DFT results

Within PBEsol, the (100) surface plane of tetragonal Pd$_{4}$Au$_{4}$Ag (space group I4/mmm) (thickness t = 16.9 Å) is found to have a near-Fermi-level density of states (DOS, window half-width ≈ 0.2 eV) of 0.749 states/eV per atom.

Within HSE12s, the (111) surface plane of cubic Rh$_{3}$Ga (space group Pm$\bar{3}$m) (thickness t = 8.8 Å) is found to have a near-Fermi-level density of states (DOS, window half-width ≈ 0.2 eV) of 0.596 states/eV per atom.

The (110) surface plane of orthorhombic LaZn$_{4}$ (space group Cmcm) (thickness t = 21.3 Å) was studied in r2SCAN+SOC (remark: doubtful), where its near-Fermi-level density of states (DOS, window half-width ≈ 0.2 eV) equals 0.564 states/eV per atom.

Within WC, the (10$\bar{1}$0) surface plane of hexagonal Ca$_{3}$RhIn$_{3}$Ge$_{2}$ (space group P$\bar{6}$2m) (thickness t = 12.7 Å) is found to have a near-Fermi-level density of states (DOS, window half-width ≈ 0.2 eV) of 0.650 states/eV per atom.

Within HSE06, the (100) surface of MoNi8 (space group I4/mmm) (11.2 Å film) (remark: doubtful: the cells may be in different spin or electronic states, so their differences needn't come from the stated change) is found to have a near-Fermi-level density of states (DOS, window half-width ≈ 0.2 eV) of 0.626 states/eV per atom.

The (110) surface plane of tetragonal Nb$_{2}$MoNi (space group P4/mmm) (thickness t = 9.1 Å) was studied in r2SCAN+rVV10 (remark: doubtful), where its near-Fermi-level density of states (DOS, window half-width ≈ 0.2 eV) equals 0.853 states/eV per atom.

The (11$\bar{2}$0) surface plane of rhombohedral ScZrP$_{2}$ (space group R$\bar{3}$m) (thickness t = 5.5 Å) was studied in HSE06, where its near-Fermi-level density of states (DOS, window half-width ≈ 0.2 eV) equals 0.264 states/eV per atom.

The (101) surface plane of tetragonal CaSc$_{2}$Pt$_{3}$ (space group P4/mmm) (thickness t = 12.4 Å) was studied in r2SCAN (remark: doubtful), where its near-Fermi-level density of states (DOS, window half-width ≈ 0.2 eV) equals 0.581 states/eV per atom.

Within HISS, tetragonal YSc$_{4}$Pd$_{5}$ (space group P4/mmm) is found to have a near-Fermi-level density of states (DOS, window half-width ≈ 0.2 eV) of 0.412 states/eV per atom.

tetragonal Ba$_{2}$AuO$_{4}$ (space group I4/mmm) was studied in HSE12s, where its near-Fermi-level density of states (DOS, window half-width ≈ 0.2 eV) equals 0.051 states/eV per atom.

Within HSE12s, the (001) surface plane of monoclinic FeIr$_{2}$ (space group C2/m) (thickness t = 12.1 Å) (remark: not the ground state) is found to have a near-Fermi-level density of states (DOS, window half-width ≈ 0.2 eV) of 0.580 states/eV per atom, a spin polarization near the Fermi level of -5.35 % and a largest local spin magnetic moment μ$_{spin}$ of 3.811 μ_B.

Within BLYP, hexagonal Mg$_{2}$PdAl (space group P6$_{3}$/mmc) is found to have a near-Fermi-level density of states (DOS, window half-width ≈ 0.2 eV) of 0.323 states/eV per atom.